{"formula": "In5GaP5Sb", "sg": "P3m1", "case": "at the lattice parameters of In5GaAs5Sb", "xc": "hybrid DFT (HSE06)", "calculated band gap [eV]": 0.0}
{"formula": "Hf2Zr2SnS10", "sg": "P-3m1", "case": "+0.75% biaxial strain in the (0001) plane", "xc": "PBE0@PBE", "calculated smallest direct gap [eV]": 3.221}
{"formula": "Rb4FeGe2O7", "sg": "P-1", "xc": "PBE+U", "lattice constant a [Å]": 6.517, "lattice constant b [Å]": 7.376, "lattice constant c [Å]": 7.449}
{"formula": "PtNi", "sg": "R-3m", "xc": "PW91", "magnetic moment [μB per atom]": 0.5, "expt.": "PtNi (disordered, Fm-3m): saturation moment per atom = 0.25 μB (disordered, vibrating sample magnetometer)"}
{"formula": "W3VS2Se6", "sg": "Pm", "xc": "PBE+D3(BJ)", "remark": "doubtful", "density of states within about 0.4 eV of the Fermi level [states/eV per atom]": 0.272}
{"formula": "NbRu", "sg": "R-3m", "xc": "DFT (PBEsol)", "density [g/cm³]": 10.44, "mean distance to the nearest neighbour [Å]": 2.751, "lattice constant a [Å]": 2.841, "lattice constant c [Å]": 13.25, "shortest distance from Ru to another atom [Å]": 2.751}
{"formula": "NaLaTi2O6", "sg": "P4/mmm", "xc": "DFT (r2SCAN)", "remark": "doubtful", "hole mass (harmonic mean over directions) [m_e]": 1.231}
{"formula": "MgYAuPb", "sg": "F-43m", "case": "under biaxial strain of -1% in the (001) plane", "xc": "DFT (PBE)", "remark": "without LO-TO splitting", "highest zone-center phonon [cm⁻¹]": 170}